Calculated properties

trigonal Sn2SrSe3 in #164 by r2SCAN+rVV10 => theoretical density 5.48 g cm⁻³, energy relative to the most stable decomposition products 71 meV per atom, cohesive energy of the solid 3.87 eV atom⁻¹
BaGa2Se2S2 in Cccm by r²SCAN => theoretical density 4.26 g cm⁻³, energy relative to the most stable decomposition products 9 meV per atom, cohesive energy of the solid 4.00 eV atom⁻¹
rhombohedral VAl3O7 in #160 by r²SCAN => total magnetic moment per atom 0.00 μ_B/atom
monoclinic K3P4F3 in #10 by r2SCAN+rVV10 => volume per atom 17.7 Å^3/atom
orthorhombic BiRb2CsF6 in #47 by HSE06 => volume per atom 20.8 Å^3/atom
Th2N2Se in P-3m1 by HSE06 => computed band gap E_g 2.33 eV
rhombohedral Pt3K2O4 in #166 by HSE06 => computed band gap E_g 2.78 eV
rhombohedral Ti6C3O4 in #166 by r2SCAN+rVV10 => total magnetic moment per atom 0.00 μ_B/atom
trigonal ThLaN2Br in #156 by r²SCAN => total magnetic moment per atom 0.00 μ_B/atom
β-lanthanum pentaborate by r²SCAN => theoretical density 3.75 g cm⁻³, energy relative to the most stable decomposition products -15 meV per atom, cohesive energy of the solid 6.89 eV atom⁻¹
RbNaBi2 in P4/mmm by r2SCAN+rVV10 => ratio of the second-largest to the largest principal plasma energy 1
rhombohedral Th2CO in #166 by r²SCAN => total magnetic moment per atom 0.00 μ_B/atom
tetragonal Ni2SrB2N in #139 by r²SCAN => phonon-limited resistivity at 300 K along the most conductive direction (r2SCAN) 34.40 μΩ·cm
monoclinic TiPN3 in #9 by r²SCAN => ΔH_f -1.03 eV atom⁻¹
(H3O)PbI3 in R3 by PBE => ΔH_f -0.65 eV atom⁻¹
Cs2TeBr6 in P-3m1 by r2SCAN+rVV10 => total magnetic moment per atom 0.00 μ_B/atom